First-principles data

r²SCAN predicts that a Ga vacancy (VGa) in zinc-blende GaAs (space group #216) (most stable geometry for each charge state) has an algebraically smallest eigenvalue of Pij, the elastic dipole tensor, in the -2 charge state with EF at the valence-band edge (positive if the crystal expands) of -10.5 eV, a middle principal elastic dipole moment at charge -2, Fermi level at VBM (sign convention: positive expands the crystal) of -4.2 eV and a most positive principal value of the elastic dipole tensor for charge state -2, Fermi level pinned at the VBM (positive for an expansive defect) of -4.2 eV.

r²SCAN predicts that an As substitutional on Ga (AsGa) in cubic GaP has a dNN(As–P) at q = 0 of 2.43 Å, an arsenic displacement from the lattice site in the 0 charge state of 0.17 Å, a dNN(As–P) at q = -1 of 2.41 Å and an arsenic displacement from the lattice site in the -1 charge state of 0.77 Å.

HSE06 on r2SCAN geometries predicts that an O atom (bonded to 2 In and 2 Zn; 3.45 Å from the defect) at interstitial H (charge -1; as a hydroxyl; nearest metals Ga at 2.4 Å, Zn at 2.7 Å, Ga at 2.8 Å, Zn at 2.8 Å and Zn at 3.0 Å) in a-In–Ga–Zn–O with cation ratio In:Ga:Zn = 3:1:1 (remark: such values missed their lab check; a learned potential made the glass; it may ionize in a larger cell; metals trap two of the electrons, and in HSE06 such forms are almost never as stable as charge +1; includes a lasting rearrangement of the glass) has a ¹⁷O QCC (C_Q) of -1.52 MHz.

ωB97M-V//ωB97X-D3(BJ) gives gaseous GeCl2(dmp) (name: dichloro(3-dimethylaminopropyl)germanium) (remark: not checked against measurements) an AEA (anion rearranges) of 2.60 eV.

LDA gives polar orthorhombic HfO₂ (space group 29) with cation-site Ba at 3.12% and compensating O vacancies on 1.56% of the O sublattice ((001) film, +1% biaxial strain, Hf₃₁BaO₆₃ SQS cell, single domain, axis 1 = long axis, axis 3 ∥ P (fluorite reference)) (remark: not checked against measurements) an elastic constant C44 of 91 GPa, an elastic constant C55 of 88 GPa and an elastic constant C66 of 120 GPa.

transition-state theory on optB88-vdW//r2SCAN+rVV10 gives TiCl4 adsorbed on a full inhibitor layer of aniline (bound by aniline → C6H6N* + ½ H2; 1.9 per nm²), less one molecule per cell, on clean Ru(0001) surface (A = 1.57 nm² per cell) (remark: not checked against measurements; with estimated vibrations) an Arrhenius activation energy Ea,des for desorption of the intact molecule, T = 250 °C of 2.87 eV, a log10 k_des (k_des in s⁻¹) for desorption of the intact molecule at 150 °C of -16.7, a log10 k_des (k_des in s⁻¹) for desorption of the intact molecule at 250 °C of -10.1 and a log10 k_des (k_des in s⁻¹) for desorption of the intact molecule at 350 °C of -5.7.

r2SCAN with semicore states predicts that an O atom (bonded to 3 In and 1 Ga at 1.82 to 2.24 Å) in a-InGaZnO₄ cooled at a rate of 270 × 10¹² K/s (quenched structure 7, no defects) (remark: such values missed their lab check; a learned potential made the glass) has a ¹⁷O QCC (C_Q) of -2.66 MHz.

ωB97M-V//ωB97X-D3(BJ) predicts that gaseous Ge2H6 (name: digermane) (remark: not checked against measurements; the ion is at best metastable) has an adiabatic electron affinity Eea of -0.26 eV and an anion VDE of 1.15 eV.

RPBE//r2SCAN+rVV10 gives the removal of one surface atom as SiCl(g) on Si(110) with one H on every top Si atom after H→Cl exchange of 0.8 per nm² (surface area of 1.25 nm² per cell) (remark: not checked against measurements; an upper bound) a removal energy of the most easily removed site found, with surface species providing any ligands of 4.53 eV.

r2SCAN on r2SCAN+rVV10 geometries predicts that the reaction P-O + HCl → P-Cl + H-O of one molecule with one P-O bond in phosphosilicate glass (PSG) with P:Si = 1:8 (Si₃₂P₄O₇₄ model) (one representative 1.56 Å P–O bond in a 144° P–O–Si linkage, with 4 O ligands on the attacked P and 1 P and 1 Si on the leaving O) (remark: the same calculation in r2SCAN+rVV10 missed its lab check on reaction energies; the glass is a bond-switching model) has an E(product) − E(empty glass) − E(free molecule) of 0.82 eV.

PBEsol ΔSCF on HSE06 geometries predicts that a Si atom (bonded to 3 O at 1.61 to 1.65 Å and 1 N at 1.74 Å; 2.2 Å from the defect's centre; 1.1 Å into the amorphous SiO2 from the interface at the N face (000-1) of GaN) at interstitial H (charge +1; 2.4 Å into the amorphous SiO2 from the interface at the N face (000-1) of GaN) in a stack of GaN/SiO₂ heterostructure formed on the polar surfaces of GaN (remark: atoms' shifts narrowly missed their lab check; one small model of the interface; the frozen core made Si's shifts 12% too large in test molecules) has a ΔEB(Si 2p) referenced to the average line position inside the a-SiO₂ layer without the defect of 0.57 eV, an initial-state term of the Si 2p XPS chemical shift, measured from the mean peak position within the amorphous SiO₂ layer of the model without the defect of 1.17 eV and a final-state contribution to the Si 2p core-level shift relative to the mean line inside defect-free amorphous SiO₂ of -0.60 eV.

HSE06 on r2SCAN+rVV10 geometries gives antipolar o-ZrO₂ (Pbca) containing 3.12% Al and 3.12% Sc on a cation basis plus compensating V_O on 1.56% of the O sublattice (zero external stress, random alloy modelled by one Zr₃₀AlScO₆₃ SQS) (remark: not checked against measurements) a highest occupied level relative to that of the polar Pca2_1 phase, aligned at the anions of -0.12 eV and a conduction-band offset relative to the polar Pca21 phase (anion-aligned) of 0.10 eV.